Calculated properties

Compound  Space group  System  Method  Result
monoclinic In4Se3S  #8  two-dimensional structure, 2-layer  HSE06@PBE  theoretical lowest direct bandgap 1.779 eV
orthorhombic Mg5Al2Zn  #38  -  r²SCAN  N(E) within ~0.4 eV of EF 0.382 states/eV per atom